DFT results

| crystal | space group | system | method | remark | result |
|---|---|---|---|---|---|
| monoclinic zirconium oxide | P21/c | defect pair of Ta substituting for Zr and Sr substituting for Zr (TaZr–SrZr), charge 0, spin 1/2, about C1 symmetry, nucleus: Zr with 7 O at 1.98 to 2.47 Å, 2.1 Å from the atom with the most spin | PBEsol on HSE06 geometries | this charge is never the stable one | ⁹¹Zr quadrupole coupling constant C_Q -51.4 MHz; Voronoi spin population of the atom -0.010 electrons |
| (100) face of Si0.5Ge0.5 with a dimer reconstruction of 2×1 periodicity and one chemisorbed chlorine per dimer atom | - | one impact of a neutral 50 eV Ar atom, incidence angle 55° to the normal, impact parameters 1.64 Å (Cl, 2.0 Å above the top) and 1.44 Å (Cl, 1.9 Å above the top), 0 K, depth zero at the highest host atom, positive inward, negative outward | r2SCAN molecular dynamics | one trajectory, not a mean | kinetic energy (KE) of the substrate atoms at a simulation time of 0.8 fs 0.00 eV; kinetic energy (KE) of the substrate atoms at a simulation time of 5 fs 0.00 eV; kinetic energy (KE) of the substrate atoms at a simulation time of 9.2 fs 0.00 eV; kinetic energy (KE) of the substrate atoms at a simulation time of 13.4 fs 0.05 eV; kinetic energy (KE) of the substrate atoms at a simulation time of 17.8 fs 0.52 eV; kinetic energy (KE) of the substrate atoms at a simulation time of 22.3 fs 1.91 eV |
| rearranged form of amorphous HfO2 with F, after adsorbing 5.0 HF per nm² | - | removal of one surface atom as HfF4(g), 1.20 nm² cell | RPBE//r2SCAN+rVV10 | not checked against measurements; a rebuilt layer, which a real surface needn't reach; an upper bound; one patch of a glass that a learned potential made | E_removal (easiest site found, any ligands from the surface) 1.15 eV |
| pristine Ru(0001) | - | Si atom (in Cl3Si; bonded to 3 Cl, and to Ru of the surface) of the adsorbed product of the step SiCl4 → SiCl3* + Cl*, adsorption density 0.99 nm⁻² | r2SCAN+rVV10 | the product may have lower forms | minimum Si–Cl bond length 2.06 angstrom; largest bonded Si–Cl distance 2.18 angstrom; Si–Ru bond length to the surface 2.28 angstrom; vertical offset Δz from the highest non-H atom of the pre-adsorption surface 2.2 angstrom |